With PET-OMat-S (machine-learned potential), we obtain for Hg₃S₂Se (space group R3m, no. 160) a formation energy of -0.14 eV atom⁻¹.

Calculations on ordered MgGe₂Te₀.₅SSe₁.₅ (space group Cm, no. 8) with PET-OMAD-S (machine-learned potential) yield a formation energy of -0.53 eV atom⁻¹.

Calculations on CaPdAu (space group Imma) with PET-OMat-S (machine-learned potential) yield a formation energy of -0.74 eV atom⁻¹.

With LAK, we obtain for Ca2RhSi (space group Amm2) a formation energy of -0.57 eV atom⁻¹.

Calculations on CdPo (space group F-43m, no. 216) with PET-MAD-S 1.6 (machine-learned potential) yield a formation energy of -0.37 eV atom⁻¹.

With LDA, we obtain for V2Pt3Zn (space group P4/mmm) a formation energy of -0.58 eV atom⁻¹.

Calculations on Zr₂Al (space group I4/mcm, no. 140) with MACE-MPA-0 (machine-learned potential) yield a formation energy of -0.32 eV atom⁻¹.

With r2SCAN, we obtain for Ru2AlNi (space group Pmm2) a formation energy of -0.22 eV atom⁻¹.

With LDA, we obtain for BaMgZn (space group P4/nmm, no. 129) (remark: doubtful: it includes the strain energy of another functional's geometry) a formation energy of -0.11 eV atom⁻¹.

Calculations on ordered IrAsTe₀.₂₅Se₀.₇₅ (space group R3, no. 146) with r2SCAN+SOC (remark: doubtful: it includes the strain energy of another functional's geometry) yield a formation energy of -0.55 eV atom⁻¹.

With r2SCAN+D3(BJ), we obtain for MgCu2SiS2Te2 (space group C2) (remark: doubtful: it includes the strain energy of another functional's geometry) a formation energy of -0.57 eV atom⁻¹.

With r2SCAN+D3(BJ), we obtain for Cs₂AsBr₅ (space group I4mm, no. 107) a formation energy of -1.49 eV atom⁻¹.

With PBEsol, we obtain for ScMg₂ (space group Cmcm, no. 63) a formation energy of 0.00 eV atom⁻¹.

Calculations on Hf₂TaVC₄ (space group I4/mmm, no. 139) with RPA@r2SCAN yield a formation energy of -0.76 eV atom⁻¹.

With PET-OMat-S (machine-learned potential), we obtain for BaCuBiTe₃ (space group P2₁/m, no. 11) a formation energy of -0.69 eV atom⁻¹.

With PET-OMat-S (machine-learned potential), we obtain for ordered NaAlSe₀.₅S₁.₅ (space group P1, no. 1) a formation energy of -1.16 eV atom⁻¹.

Calculations on Mg2Al2Se3Te2 (space group P-3m1) with rev-vdW-DF2 yield a formation energy of -0.90 eV atom⁻¹.

Calculations on AgTlGeSe₄ (space group I-4, no. 82) with r2SCAN yield a formation energy of -0.29 eV atom⁻¹.

Calculations on Ba₃Y₄O₉ (space group R3, no. 146) with LDA (remark: doubtful: it includes the strain energy of another functional's geometry) yield a formation energy of -3.53 eV atom⁻¹.

Calculations on LuAt₃ (space group Cmcm, no. 63) with r2SCAN+D3(BJ) yield a formation energy of -1.49 eV atom⁻¹.

Calculations on ordered TiSSe₀.₅Te₀.₅ (space group P3m1, no. 156) with LDA yield a formation energy of -1.21 eV atom⁻¹.

With SevenNet-l3i5 (machine-learned potential), we obtain for Ta4Cu3 (space group P6/mmm) a formation energy of 0.06 eV atom⁻¹.

Calculations on La3YTe4F4 (space group P2/m) with PBEsol yield a formation energy of -2.54 eV atom⁻¹.

Calculations on TaIr (space group Cmcm) with optB88-vdW yield a formation energy of -0.59 eV atom⁻¹.

With HSE06, we obtain for Ti₂CuPtGa₂ (space group P-6m2, no. 187) (remark: doubtful: it includes the strain energy of another functional's geometry) a formation energy of -0.63 eV atom⁻¹.

Calculations on LaAuGaAl2 (space group Imm2) with HSE06 (remark: doubtful: it includes the strain energy of another functional's geometry) yield a formation energy of -0.72 eV atom⁻¹.

With PET-OMat-S (machine-learned potential), we obtain for LaIrGe (space group P4/nmm, no. 129) a formation energy of -0.80 eV atom⁻¹.

With HSE06, we obtain for Sr₂SiO₄ (space group Fddd, no. 70) a formation energy of -3.09 eV atom⁻¹. Experimentally, Sr2SiO4 (phase not stated) has a formation enthalpy of -2304.5 kJ/mol (298 K).

With PBEsol, we obtain for Zr₄Ta₄CuAu₃ (space group I4mm, no. 107) a formation energy of -0.27 eV atom⁻¹.

With PET-OMat-S (machine-learned potential), we obtain for IrNiIn₄ (space group P4/mmm, no. 123) a formation energy of -0.15 eV atom⁻¹.

With r2SCAN, we obtain for Mn3Ni (space group Pm-3m) (remark: doubtful) a formation energy of 0.40 eV atom⁻¹.

With r2SCAN+rVV10+SOC, we obtain for MgPbS₂ (space group P6₃mc, no. 186) a formation energy of -1.05 eV atom⁻¹.